Calculated properties

a hexagonal Cu2MgBa(10-10) slab (space group P6_3/mmc, no. 194) (7.8 Å thick layer) was studied in SOGGA, where its calculated E_gap equals 0.0 eV.

Within HSE03, a hexagonal AlCu2Hf(10-10) slab (space group P6_3/mmc, no. 194) (3.6 Å thick layer) is found to have a calculated E_gap of 0.0 eV.